Calculated properties

TiFePt2 (I4/mmm), (100) surface, 5.8 Å film; WC (remark: doubtful); work function: 4.30 eV
Ag3Zn3Al2 (C2/m), (010) surface, 4.6 Å film; r²SCAN; work function: 4.41 eV
AuAg14Bi (Amm2), neutral Ag vacancy (site 2 of 7), 32-atom cell; DFT-LDA; density of states within about 0.4 eV of the Fermi level: 0.302 states/eV per atom
HfIr₄Al₃ (No. 123), Vac_Hf (q = 0) defect, 32-site supercell, all Δμ = 0 relative to the elemental phases; MS0 (remark: doubtful: it includes the strain energy of another functional's geometry); defect formation energy: 4.24 eV